| Formula | Symmetry | Theory | Remark | Total magnetic moment per atom [μB per atom] |
|---|---|---|---|---|
| Hf₃InC₂ MAX phase | - | DFT-r2SCAN | - | 0.00 |
| alpha-silicon nitride | P31c | DFT-r2SCAN | - | 0.00 |
| boron carbide (B₄C) | Cm | r²SCAN+rVV10 | - | 0.00 |
| ZnIn₂SnO₆ (zinc indium tin oxide) | Ibca | DFT-r2SCAN | - | 0.00 |
| olivine-type Mg₂GeS₄ | - | DFT-r2SCAN | - | 0.00 |
| LaYScAlO₆ | Pc | DFT-r2SCAN | - | 0.00 |
| La₃Ti₄O₁₂ (lanthanum titanium oxide) | R32 | DFT-r2SCAN | the magnetic order is undecided | 0.00 |
| Y₂Pa₃C₇ (yttrium protactinium carbide) | I4/mmm | DFT-r2SCAN | - | 0.00 |
| intermetallic Pd₇In₃ | C2/m | DFT-r2SCAN | - | 0.00 |
| YCo₂B₂ (yttrium cobalt boride) | I4/mmm | DFT-r2SCAN | - | 0.00 |
| Nb2GaN | P63/mmc | DFT-r2SCAN | - | 0.00 |
| ZrTa2C2 | Immm | DFT-r2SCAN | - | 0.00 |
| WC-type NbN | P-6m2 | DFT-r2SCAN | - | 0.00 |
| Zr2CuAl8 | P4/mmm | DFT-PBEsol | - | 0.00 |
| PrGaSi (praseodymium gallium silicide) | P6̄m2 | DFT-r2SCAN | 4f moments left out | 0.00 |
| ThTa3Ni2 | P6/mmm | DFT-r2SCAN | - | 0.00 |
| PdSn₅O₁₂ (palladium tin oxide) | P2/m | DFT-r2SCAN | - | 0.00 |
| Zn2SiO4 | Fd-3m | DFT-r2SCAN | - | 0.00 |
| orthorhombic magnesium germanium nitride | - | r²SCAN+rVV10 | - | 0.00 |
| YRe₄Si₂ (yttrium rhenium silicide) | Cmmm | DFT-r2SCAN | - | 0.00 |
| hexagonal strontium nickelate | - | DFT-r2SCAN | - | 0.00 |
| Cu2ZnSnS4 | I-4 | DFT-r2SCAN | - | 0.00 |
| CuAl₂SiBS₇ | P3₁ | DFT-r2SCAN | - | 0.00 |
| ZrWSi (zirconium tungsten silicide) | P4/nmm | DFT-r2SCAN | - | 0.00 |
| Zr₆Hg₂O (zirconium mercury oxide) | Fm3̄m | DFT-r2SCAN | - | 0.00 |
| intermetallic Zr₂WRe₃ | P6₃/mmc | DFT-r2SCAN | - | 0.00 |
| NH₄NaLi₂Lu₂Be₂ScF₁₇ | R3 | DFT-r2SCAN | - | 0.00 |
| Fe11Co7Al2 | P4/mmm | DFT-r2SCAN | the magnetic order is undecided | 2.02 |
| RhVO4 | I41md | DFT-r2SCAN | - | 0.00 |
| intermetallic V₂ReCo | P4₂/mmc | DFT-r2SCAN | - | 0.48 |
| lanthanum oxybromide (LaOBr) | P4/nmm | r²SCAN+rVV10 | - | 0.00 |
| tungsten trioxide (WO₃) | P2₁/c | DFT-r2SCAN | - | 0.00 |